First-principles data

## rock-salt BaSe
PBEsol results
maximum phonon frequency at Γ (simulation cell): 117.5 cm-1

## Hf3ZrN4Se2 (space group Cm)
HSE06 results
maximum phonon frequency at Γ (simulation cell): 695.5 cm-1
E_mix (ref. Hf₂N₂Se and Zr₂N₂Se, both P-3m1): 0.224 meV per atom

## tetragonal AgInS₂
SOGGA results
maximum phonon frequency at Γ (simulation cell): 315.0 cm-1

## Sr₃VAsO₈ (space group R3m, #160)
PBEsol results
maximum phonon frequency at Γ (simulation cell): 885.1 cm-1

## NbCo5 (space group Cmmm)
SevenNet-l3i5 (machine-learned potential) results
maximum phonon frequency at Γ (simulation cell): 260.9 cm-1

## Mg4NbS4O (space group Cm)
MACE-MPA-0 (machine-learned potential) results
maximum phonon frequency at Γ (simulation cell): 370.0 cm-1

## PdSn2 (space group Fm-3m)
r²SCAN results
maximum phonon frequency at Γ (simulation cell): 161.8 cm-1

## MgCdS2 (space group Pm)
PBEsol results
maximum phonon frequency at Γ (simulation cell): 393.8 cm-1